DFT results

* Au2Rh2Ge2Se7S (Cm): DFT-HSE06 mixing energy relative to AuRhGeS4 and AuRhGeSe4 in the Imma structure 5.621 meV per atom
* Au2Rh2Ge2Se5S3 (Cm): HSE12s (remark: doubtful: it includes the strain energy of another functional's geometry) mixing energy relative to AuRhGeS4 and AuRhGeSe4 in the Imma structure 11.47 meV per atom